{"compound": "In3AlSb4", "space_group": "P-43m, #215", "system": "(110) surface, terminated by InAlSb2 over In2Sb2, from the bulk band edges", "method": "HSE06", "ionization energy [eV]": 4.98}
{"compound": "BaPdWO6", "space_group": "P312", "system": "(0001) surface, ending in half a plane of Ba over 3 O, from the bulk band edges", "method": "r2SCAN", "ionization energy [eV]": 3.79}
{"compound": "K4Ge(P2S6)2", "space_group": "C2/c, #15", "system": "(110) surface, terminated by S over K and 2 S, from the bulk band edges", "method": "r2SCAN+rVV10", "ionization energy [eV]": 5.56}
{"compound": "Cs6K3AlSb4", "space_group": "P63/mmc, #194", "system": "(0001) surface, terminated by half a plane of Cs over K3AlSb3, from the bulk band edges", "method": "r2SCAN+rVV10", "ionization energy [eV]": 2.16}
{"compound": "C14H16N2O8Zn", "space_group": "P-1", "system": "(010) surface, ending in half a plane of H over O, from the bulk band edges", "method": "r2SCAN+rVV10", "ionization energy [eV]": 5.57}
{"compound": "zinc fluoroborate", "space_group": "C2/c, #15", "system": "(100) surface, terminated by F over F and BF, from the bulk band edges", "method": "HSE06", "ionization energy [eV]": 11.69}
{"compound": "Bi2SnTe4", "space_group": "R-3m, #166", "system": "(10-17) surface, terminated by half a plane of Bi2SnTe2 over Te, from the bulk band edges", "method": "r2SCAN+rVV10", "ionization energy [eV]": 4.78}
{"compound": "cubic diamond (carbon)", "system": "(111) surface, terminated by C over C, from the bulk band edges", "lab value": "ionisation energy 6.25 eV (diamond, single crystal, (111) face, 2x1 reconstruction)", "method": "HSE06", "ionization energy [eV]": 7.66}
{"compound": "Cu2InAlS4", "space_group": "I-4, #82", "system": "(110) surface, terminated by S over CuAl, from the bulk band edges", "method": "HSE06", "ionization energy [eV]": 6.22}
{"compound": "α-manganese tetrafluoride", "system": "(110) surface, terminated by half a plane of F over half a plane of F, F and F, from the bulk band edges", "method": "r2SCAN+U", "ionization energy [eV]": 11.35}
{"compound": "HfVF6", "space_group": "Fm-3m", "system": "(100) surface, ending in half a plane of F over HfVF4, 2 F and HfVF4, from the bulk band edges", "method": "HSE06", "ionization energy [eV]": 5.95}
{"compound": "Y2Se2S", "space_group": "Immm, #71", "system": "(010) surface, terminated by Y2Se2S over Y2Se2S, from the bulk band edges", "method": "r2SCAN+rVV10", "ionization energy [eV]": 5.55}
{"compound": "La3MnAlS7", "space_group": "P63, #173", "system": "(10-10) surface, terminated by half a plane of Mn over S, from the bulk band edges", "method": "HSE06", "ionization energy [eV]": 5.38}
{"compound": "Mg2ZnO3", "space_group": "P-3m1", "system": "(10-12) surface, ending in Mg2ZnO3 over Mg2ZnO3, from the bulk band edges", "method": "r2SCAN", "ionization energy [eV]": 5.30}
{"compound": "LiBaSb", "space_group": "P63/mmc, #194", "system": "(10-10) surface, terminated by half a plane of Ba over LiSb, from the bulk band edges", "method": "HSE06", "ionization energy [eV]": 3.01}
{"compound": "BaZrN2", "space_group": "P4/nmm", "system": "(100) surface, ending in BaZrN2 over BaZrN2, from the bulk band edges", "method": "r2SCAN", "ionization energy [eV]": 2.89}